Computed values

According to PBEsol, the tantalum niobium carbide TaNb2C3 (space group Immm) (keeping the TaNb2N3 lattice) has an electronic density of states near the Fermi level (within about 0.2 eV) of 0.322 states/eV per atom.